Calculated properties

Si₂O≡Si• centre near the interface of SiO2 on Si0.75Ge0.25(001) pseudomorphically strained to Si, 0.7 Å into the Si0.75Ge0.25 from interface 2, total charge 0, reaction: Si• + H2 → Si-H + H by r²SCAN+rVV10 + transition-state theory with a kT/h prefactor (remark: one path at one site in one model; the released atom ends up bonded, not free; the same calculation in HSE06 missed its lab check) → log10 of the zero-point-corrected forward rate per second (at 125 °C) 9.1, log10 of the zero-point-corrected forward rate per second (at 400 °C) 10.9, log10 of the zero-point-corrected reverse rate per second (at 125 °C) 8.7, log10 of the zero-point-corrected reverse rate per second (at 400 °C) 10.7